DFT results

## Li5SbO5 [C2/c]
r2SCAN meta-GGA results
density: 3.69 g/cm³
cohesive energy: 4.28 eV/atom